We ran r2SCAN molecular dynamics on the recoil ejection of F from the surface of initially bare Si(100), with buckled dimers (p(2×2)), then modified (added F: 3.4 per nm²) (kick along the outward normal to the F atom, which has 1 F-Si bond to the surface and is outermost, 1.18 nm² cell at 0 K, one trajectory after a recoil of 6.846 eV) and found that its potential energy change at 6.76 fs is 1.60 eV, its potential energy change at 14.9 fs is 3.30 eV, its potential energy change at 25.24 fs is 4.50 eV, its potential energy change at 36.06 fs is 5.21 eV and its potential energy change at 51.62 fs is 5.63 eV.
We ran ωB97M-V/SMD//B3LYP-D4 on the aqueous cleavage of the Ge-S bond of Ge(OH)3-SGeH3 (a cluster model of sulfur-passivated germanium) by HF with H3O⁺ (extra explicit H2O: 3, etchant: 1 mol/L, preassociated, mechanism: associative) (remark: this method missed its lab check) and found that its electronic energy ΔE of the prereaction complex referenced to the free reactants is -49.3 kJ/mol, its E<sub>el</sub>(TS1) − E<sub>el</sub>(separated reactants) for Ge–F bond formation with H transfer is -32.4 kJ/mol, its electronic energy of the first intermediate (adduct) relative to the separated reactants is -38.1 kJ/mol, its electronic energy of TS2 (H transfer) relative to the separated reactants is -1.2 kJ/mol, its INT2 (adduct) electronic energy relative to infinitely separated reactants is -16.3 kJ/mol and its E<sub>elec</sub>(TS3, Ge–S cleavage) − ΣE_elec(isolated reactants) is -15.5 kJ/mol.
We ran HSE06 hybrid DFT on V_O in amorphous In-Zn-O (In:Zn = 1:1 at. ratio) (Fermi level at the conduction band minimum (CBM), statistics over 26 possible electron trap sites) (remark: a learned potential made the glass; not checked against measurements) and found that its proportion of sites with equilibrium charge state +2 is 73 % and its proportion of sites with equilibrium charge state 0 is 27 %.
We ran ωB97M-V/C-PCM//B3LYP-D4 on the aqueous cleavage of the Si-O bond of Si(OSiH3)2(SiH3)-OSiH3 (a cluster model of silicon's native oxide) by water (helped by H3PO4) (3 additional explicit water molecules, 1 M etchant, direct pathway without adduct formation) (remark: this method missed its lab check) and found that its reactant-complex free energy at 25 °C, referenced to the free reactants is 38.8 kJ/mol, its transition-state free energy relative to infinitely separated reactants at 25 °C (new Si–O bond forms as old Si–O bond breaks, with 3 H transfers) is 103.9 kJ/mol and its relative free energy of the product complex (PC) at 25 °C, with the sum of the isolated reactants set to zero is 41.5 kJ/mol.
When decomposition of adsorbed CHCCHCHCHC to adsorbed CHCCH and adsorbed CHCHC on the Rh(211) surface is calculated with rev-vdW-DF2 (remark: this method missed its lab check), the activation barrier relative to the adsorbed reactant is 1.32 eV.
When an O atom (neighbours In at 2.08 Å (which has 5 O), In at 2.14 Å (6 O), In at 2.18 Å (6 O), In at 2.41 Å (6 O)) in amorphous In2O3 (defect-free, quenched sample 1) is calculated with r2SCAN ΔSCF (remark: not checked against measurements; a learned potential made the glass), the O 1s XPS binding energy shift vs. the mean over O atoms in the defect-free film is 0.77 eV.
We ran RPBE//rev-vdW-DF2 on Cp/Si-terminated CoSi<sub>2</sub>(111) (periodic surface cell of 1.49 square nanometres) (remark: not checked against measurements) and found that its adsorbate formation energy averaged over the layer, 5.4 nm⁻², with chemical potentials set by CH<sub>4</sub>(g) and H<sub>2</sub>(g) is 7.84 eV.
We ran RPBE on rescaled rev-vdW-DF2 geometries on Ga in place of one Al atom 2.4 Å below the Al(111) surface (remark: the same calculation in rev-vdW-DF2 missed its lab check on pure metals) and found that its ΔE<sub>sub</sub> (Ga from GaH<sub>3</sub>(g) − 3/2 H<sub>2</sub>(g), Al to Al(s)) is -1.07 eV and its E<sub>seg</sub> (vs. equivalent site 4.7 Å deep, negative when this site is preferred) is -0.02 eV.
We ran binary-encounter-Bethe (BEB) theory on Hartree-Fock orbitals with an ωB97M-V threshold on gaseous Rh(iPr-amd) (name: (N,N'-diisopropylacetamidinato)rhodium) (remark: not checked against measurements; Hartree-Fock's electronic state may differ from DFT's; a ground state's spin is unsure; spin-contaminated) and found that its peak electron-impact total ionization cross section (TICS) is 31.2 Å² and its position of the maximum in the electron ionisation cross-section is 76 eV.
We ran one-shot HSE06 on r2SCAN+rVV10 orbitals and geometries on a free-standing (111) film of 5 cation layers cut from polar orthorhombic (Pca21) HfO2 (polar axis c, with 3 H2O taken up on each face and 1 × (H⁺ taken off on the positive face and H⁺ added on the negative face) per 45 Å² cell) (remark: not checked against measurements) and found that its surface energy σ (mean of both faces, relative to the crystal and free H2O at 0 K) is 0.07 J m⁻², its E<sub>form</sub> from bulk monoclinic P21/c and free molecular H<sub>2</sub>O at 0 K is 91.9 meV per cation, its energy of the parent bulk crystal relative to the bulk monoclinic (P21/c) phase is 71.9 meV per cation and its reaction energy ΔE<sub>rxn</sub> for H<sub>2</sub>O uptake (per cell, bare-film reference, negative if downhill) is -7.206 eV.
We ran r2SCAN meta-GGA on the Σ33 (554)[1-10] symmetric tilt grain boundary in bcc Ta and found that its shortest Ta–Ta interatomic distance is 2.52 Å.
We ran r2SCAN meta-GGA on As on N's site next to a vacancy of N in rock-salt ZrN [Fm-3m] (in the lowest form on its migration path) (remark: a rival form or path lies close; not checked against measurements) and found that its lowest eigenvalue of the elastic dipole tensor (positive for lattice expansion) is 21.6 eV, its intermediate eigenvalue of the elastic dipole tensor (positive for lattice expansion) is 27.0 eV and its P<sub>1</sub> (elastic dipole principal values ordered P<sub>1</sub> ≥ P<sub>2</sub> ≥ P<sub>3</sub>, positive for dilatation of the crystal) is 27.0 eV.
We ran r2SCAN-D4/SMD//B3LYP-D4 on the aqueous cleavage of the Si-O bond of Si(OH)2(O⁻)-OSiH3 (a cluster model of SiO2 in an alkali) by acid hydrolysis with H3O⁺ (with 3 extra explicit water molecules and 1 M etchant, via an associative route other than the lowest route identified) (remark: this method missed its lab check) and found that its free energy of activation ΔG<sub>act</sub> (25 °C, max. rise from reactants or any prior minimum) is 66.6 kJ/mol.
We ran DD-r2SCAN on Zn on Ga's site in wurtzite GaN [P63mc] (net spin 1 μB at charge 0 and 0 μB at charge -1) (remark: from an extrapolated curve; such values missed their lab check) and found that its Franck–Condon energy E<sub>FC</sub> in final charge state 0, from the ground-state geometry of initial charge state -1 is 0.40 eV and its mean number of phonons emitted (Huang–Rhys factor) on relaxing in charge state 0 from the charge -1 geometry is 12.
We ran r2SCAN meta-GGA on Mg segregated at the Σ7 (21-30)[0001] symmetric tilt grain boundary in hcp Ru (most open Ru substitutional site, solute coverage 1/0.61 nm⁻²) (remark: this method missed its lab check) and found that its ΔE<sub>seg</sub> (bulk Ru substitutional reference, negative = exothermic segregation) is -1.65 eV.
We ran PBE0-D3(BJ) on gaseous SnCl3(StBu) and found that its electric dipole moment is 4.02 D, its HOMO eigenvalue is -7.72 eV, its calculated ΔE<sub>HOMO</sub>-LUMO is 5.18 eV, its E<sub>ZPE</sub> is 334.6 kJ/mol, its standard entropy S° at 298 K is 497 J/(mol K) and its calculated harmonic wavenumber of the strongest IR absorption band is 1181 cm-1.
We ran TASK on a near-interface hydrogen interstitial in HfO<sub>2</sub>/SiO<sub>2</sub>/strained Si<sub>0.5</sub>Ge<sub>0.5</sub>(001) (lattice-matched in plane to Si) (0.3 Å into the Si0.5Ge0.5 from interface 1, the upper (001) face of Si0.5Ge0.5 against SiO2, bonded to 1 Ge + 1 Si at charge +1, bonded to 1 Si at charge -1) (remark: one site in one model; the same calculation in HSE06 missed its lab check) and found that its +1/-1 trap level above the Si<sub>0.5</sub>Ge<sub>0.5</sub> valence band edge is 0.29 eV.
When Ge migration by the interstitial mechanism in 4H-SiC [P63mc] (path: the lowest for long-range travel within one plane, charge 0) is calculated with r2SCAN meta-GGA (remark: a rival form or path lies close; not checked against measurements), the pressure derivative of the migration barrier, dE_m/dP is -3.8 Å^3, the rate of change of the diffusion barrier with equibiaxial tensile strain in the (001) plane is 150 meV/%, the (∂E<sub>m</sub>/∂ε)_min over orientations, uniaxial stress along [100], tension positive is -58 meV/% and the maximum strain derivative of the migration barrier over orientations, uniaxial stress along [100] (tensile strain positive) is 211 meV/%.
When an unsupported slab model of β-Ga<sub>2</sub>O<sub>3</sub>(001) built from 6 cation layers of the C2/m crystal (indices based on a 12.2 × 3.0 × 5.8 Å unit cell, 2×1 supercell, coverage of 2 H<sub>2</sub>O per 37 Å² on each side) is calculated with r2SCAN+rVV10 (remark: not checked against measurements), the ⟨d<sub>bond</sub>⟩ in cation layer 1 from the surface (both faces averaged) is 1.923 Å, the ⟨d<sub>bond</sub>⟩ in cation layer 2 from the surface (both faces averaged) is 1.931 Å and the ⟨d<sub>bond</sub>⟩ in cation layer 3 from the surface (both faces averaged) is 1.930 Å.
When MoH2Cp2 adsorbed on Mo(321) is calculated with rev-vdW-DF2, the vibrational zero-point energy change accompanying adsorption is -0.22 eV, the Bader charge on the adsorbate (net) is -1.51 e, the ΔΦ upon adsorption (1 adsorbate per 1.67 nm²) is -0.78 eV and the largest harmonic frequency of the adsorbed species is 3150 cm-1.
We ran r2SCAN on r2SCAN+rVV10 geometries on the reaction Si-N + H2O → Si-OH + H-N of one molecule with one Si-N bond in amorphous SiOCN with 11 at.% H (Si<sub>40</sub>O<sub>40</sub>N<sub>18</sub>C<sub>10</sub>H<sub>14</sub> model) (lowest of all such bonds tested) (remark: barely checked against measurements; the glass is a bond-switching model; probably about 0.2 eV too low, to judge by coupled cluster on molecules; the attacked bond doesn't fully break) and found that its energy of the transition state with respect to the separated reactants (free molecule and glass) is 0.33 eV.
When the gas-phase ion-pair process e⁻ + Te(NH<sub>2</sub>)<sub>2</sub> → Te(NH<sub>2</sub>)⁺ + NH<sub>2</sub>⁻ + e⁻ is calculated with PBE0-D3(BJ)//ωB97X-D3(BJ) (remark: not checked against measurements; a ground state's spin is unsure), the 0 K thermochemical limit for the reaction is 9.82 eV.
We ran rev-vdW-DF2//r2SCAN+rVV10 on the ligand transfer F* + GeCl4 → Cl* + GeFCl3, which hands Cl to a top Si atom (originally bonded to 3 O and 1 F) on low-cristobalite SiO<sub>2</sub>(101) with 4.9 F per nm² (in-plane supercell area: 1.63 nm2) (remark: r2SCAN+rVV10 missed its lab check on barriers) and found that its activation barrier relative to the adsorbed state is 2.02 eV, its ΔE<sub>TS</sub> (relative to the separated reactants) is 1.72 eV, its transition-state energy relative to the adsorbed products is 1.33 eV and its highest overall barrier between any state and a later state, with the desorption step counted is 2.02 eV.
When interstitial O in a stack of amorphous HfO2 and amorphous SiO2 between TiN(001) electrodes with 1.7 more O per nm² (2.0 Å from the electrode's outer plane at interface 2 (with the amorphous SiO2), 8.6×10¹³ per cm²) is calculated with r2SCAN meta-GGA (remark: one site in one model; not checked against measurements), the E<sub>f</sub> at the electrode's E<sub>F</sub> (O<sub>2</sub> molecule reference) is -2.55 eV.